Calculated properties

LaZnPO (101) (space group P4/nmm, #129), 10.9 Å thick by hybrid DFT (HSE06) => valence band maximum below the vacuum level 3.11 eV
AcSCl (110) (space group F$\bar{4}$3m, #216), 17.2 Å thick by DFT (r2SCAN) => surface energy 0.51 J/m²
HgZn3Se4 (space group P3m1), Ag substituting for Hg, 1 in 4 by DFT (PBEsol) => substitutional energy 0.50 eV
Hf$_3$CuZn$_8$ (space group Cm, #8), neutral missing zinc atom (site 2 of 4), cell size N$_{atoms}$ = 36 by HSE12s => density of states within about 0.4 eV of the Fermi energy 0.537 states/eV per atom
NbPtCu (11$\bar{2}$0) (space group P$\bar{6}$m2, #187), 4.3 Å thick by hybrid DFT (HSE06) => work function 4.83 eV
ZrTa$_5$C$_6$ (010) (space group Cmmm, #65), 20.1 Å thick by DFT (r2SCAN) => density of states within about 0.2 eV of the Fermi energy 0.306 states/eV per atom
ScZr8 (space group P6/mmm), (10-10) surface, 22.3 Å film by r²SCAN+SOC => density of states within about 0.2 eV of the Fermi energy 0.943 states/eV per atom
La$_2$IrPd (110) (space group P4/mmm, #123), 5.0 Å thick by HSEsol => calculated band-gap energy 0.00 eV
BaYAgTe3 (space group Cmcm), Bi substituting for Te (3-fold site), 1 in 18 by DFT (r2SCAN) (remark: doubtful) => substitutional energy 2.35 eV
ferrous pseudobrookite (iron dititanate), neutral missing oxygen atom (next to 2 Fe and 2 Ti), cell size N$_{atoms}$ = 48 by PBEsol0 (remark: doubtful) => calculated largest E$_g$ near the Fermi energy 1.214 eV
Sr$_2$RuH$_6$ (space group Fm$\bar{3}$m, #225) by WC => Hill shear modulus 35.26 GPa, modulus of elasticity (Hill average) 86.75 GPa, elastic constant C$_{11}$ 111.9 GPa, elastic constant C$_{12}$ 24.42 GPa, elastic constant C$_{44}$ 30.52 GPa, Poisson's ratio ν$_H$ in the Hill approximation 0.230
LiNbO3-type zinc metastannate (space group R3c, #161), zinc-site rhenium, 1/8 substitution by r²SCAN-L => total spin magnetic moment of the cell 3 Bohr magnetons
Pb$_2$TaRuO$_6$ (11$\bar{2}$0) (space group R$\bar{3}$, #148), 8.5 Å thick by hybrid DFT (HSE06) => largest atomic spin magnetic moment 0.721 Bohr magnetons
lithium peroxide (001) (space group Pnma, #62), 15.4 Å thick by DFT (PBEsol) => EA 2.38 eV
Zr$_4$AgAu$_3$Zn$_8$ (space group Imm2, #44) by hybrid DFT (HSE06) => calculated band-gap energy 0.00 eV
Na2Li2HfO4 (space group C2/m) by GW (G₀W₀@PBE) => calculated largest E$_g$ near the Fermi energy 5.042 eV, calculated HOMO-LUMO gap 5.042 eV
Ba$_2$CaNbO$_6$ (010) (space group C2/m, #12), 5.9 Å thick by DFT-LDA (remark: doubtful) => work function 5.00 eV
In$_5$N$_3$P$_2$ (space group R3m, #160) by DFT (r2SCAN) => density of states within about 0.2 eV of the Fermi energy 0.071 states/eV per atom
stannite Cu$_2$HgGeS$_4$, mercury-site palladium, 1/4 substitution by hybrid DFT (HSE06) => calculated largest E$_g$ near the Fermi energy 0.367 eV, calculated HOMO-LUMO gap 0.000 eV [experimental value: undoped Cu2HgGeS4 (high-temperature orthorhombic, Pmn21): band gap 1.6 eV]
rhombohedral Bi2Se3 (space group R-3m) by DD-r²SCANH => calculated largest E$_g$ near the Fermi energy 0.852 eV, calculated HOMO-LUMO gap 0.852 eV [experimental value: band gap 0.28 eV (tetradymite type)]
SrMgAg$_2$In$_2$ (space group P$\bar{3}$m1, #164) by DFT (PBEsol) (remark: without LO-TO splitting) => highest phonon wavenumber at q = 0 (without LO–TO splitting) 188 cm⁻¹
Y6CoCu5 (space group C2/m), Li substituting for Cu (site 2 of 3), 1 in 10 by BEEF-vdW => density of states within about 0.4 eV of the Fermi energy 0.767 states/eV per atom
Y$_3$PBi$_2$ (space group P$\bar{3}$m1, #164), neutral missing yttrium atom (next to 3 Bi and 3 P), 24-atom cell, chemical potentials of the pure elements by DFT (PBEsol) => E$_f$ 4.57 eV
Sc$_2$GeTe (space group R$\bar{3}$m, #166), neutral scandium on the germanium site, 28-atom cell, chemical potentials of the pure elements by hybrid DFT (HSE06) (remark: doubtful: it includes the strain energy of another functional's geometry) => E$_f$ 4.61 eV